According to r2SCAN-D4//ωB97X-D3(BJ), the gas-phase ion-pair formation e⁻ + Cu(Me-amd)2 → Cu(Me-amd)⁺ + Me-amd⁻ + e⁻ (Me-amd: N,N'-dimethylacetamidinato) (remark: not checked against measurements) has a reaction threshold energy from thermochemistry at 0 K of 8.15 eV.